Calculated properties

RPBE run on (001)-oriented NbS2 surface (#141), 7.2 Å film (remark: doubtful: it includes the strain energy of another functional's geometry) finished: surface energy γ = 0.20 J m⁻²
r2SCAN meta-GGA run on (100)-oriented Ba2Ni5Ge4 surface (#12), 10.8 Å film (remark: doubtful: it includes the strain energy of another functional's geometry) finished: surface energy γ = 1.05 J m⁻²
DFT (PBEsol) run on Ca2GaSn (Amm2), (010) surface, 9.1 Å film finished: surface energy γ = 0.88 J m⁻²
MACE-MPA-0 (machine-learned potential) run on (11-20)-oriented hexagonal VB2 surface, 4.5 Å film finished: surface energy γ = 2.99 J m⁻²
DFT (PBE) run on (11-20)-oriented ZrBeSi surface (#194), 9.3 Å film finished: surface energy γ = 2.32 J m⁻²
PET-OMAD-S (machine-learned potential) run on Pd5PtGe3 (Amm2), (010) surface, 17.3 Å film finished: surface energy γ = 1.46 J m⁻²
DFT (PBEsol) run on (11-20)-oriented CdHgTe2 surface (#160), 4.7 Å film (remark: doubtful: it includes the strain energy of another functional's geometry) finished: surface energy γ = 0.19 J m⁻²
optB88-vdW run on (001)-oriented Ruddlesden-Popper Ba2PbO4 surface, 19.9 Å film (remark: doubtful: it includes the strain energy of another functional's geometry) finished: surface energy γ = 0.83 J m⁻²
r2SCAN meta-GGA run on (100)-oriented rutile SnO2 surface (#136), 12.1 Å film finished: surface energy γ = 1.46 J m⁻²
PET-MAD-S 1.6 (machine-learned potential) run on (110)-oriented cubic ZrN surface, 4.8 Å film finished: surface energy γ = 2.90 J m⁻²
rigid-ion Morse (force field) run on Zn2SnO4 (Pbam), (010) surface, 14.6 Å film finished: surface energy γ = 0.94 J m⁻²
r2SCAN meta-GGA run on (001)-oriented Au surface, 22.4 Å film (remark: doubtful: it includes the strain energy of another functional's geometry) finished: surface energy γ = 0.98 J m⁻²; vs experiment: Au (Fm-3m): mean surface energy = 1.39 J/m² (at melting point)
DFT (PBE) run on WMoSi4 (C2/m), (100) surface, 15.7 Å film finished: surface energy γ = 2.40 J m⁻²
rigid-ion Morse (force field) run on MnNiO2 (P4/mmm), (110) surface, 4.4 Å film (remark: not the ground state) finished: surface energy γ = 0.98 J m⁻²
vdW-DF run on rutile VO2 (P42/mnm), (001) surface, 4.2 Å film finished: surface energy γ = 1.58 J m⁻²
DFT (PBEsol) run on (0001)-oriented MnFe2Ni9 surface (#164), 18.2 Å film finished: surface energy γ = 2.44 J m⁻²
DFT (PBEsol) run on (110)-oriented RuNiAgAl2 surface (#107), 4.2 Å film finished: surface energy γ = 1.95 J m⁻²
PET-OMat-S (machine-learned potential) run on Ni2Au3Al3 (P4mm), (110) surface, 6.9 Å film finished: surface energy γ = 0.80 J m⁻²
DFT (PBE) run on (100)-oriented PbSnSe2 surface (#129), 6.5 Å film finished: surface energy γ = 0.35 J m⁻²
PET-OMat-S (machine-learned potential) run on (110)-oriented NbNiSi surface (#216), 6.0 Å film finished: surface energy γ = 1.87 J m⁻²
DFT (PBEsol) run on (11-20)-oriented AgGaNBr surface (#160), 8.3 Å film finished: surface energy γ = 0.40 J m⁻²
PET-OMat-S (machine-learned potential) run on (001)-oriented scheelite ZrGeO4 surface, 10.5 Å film finished: surface energy γ = 0.85 J m⁻²
DFT (PBE) run on (110)-oriented Mn2NiAg surface (#123), 8.1 Å film finished: surface energy γ = 1.30 J m⁻²
DFT-LDA run on (0001)-oriented Li2AuP surface (#194), 15.6 Å film (remark: doubtful: it includes the strain energy of another functional's geometry) finished: surface energy γ = 0.51 J m⁻²